Q: What does r²SCAN give for the (001) surface of CrPd3Au (C2/c) (9.0 Å film) (remark: not the ground state)?
A: The ⟨dNN⟩ is 2.731 Å, the film thickness (nucleus to nucleus) is 6.989 Å and the shortest nearest-neighbor distance is 2.683 Å.

Q: What does TM give for a neutral vacant Y site (Va_Y) (next to 3 Te) in yttrium gold telluride Y7Au2Te2 (#44) (33-atom supercell, referenced to the pure elements) (remark: doubtful: it includes the strain energy of another functional's geometry)?
A: The energy of formation is 2.54 eV.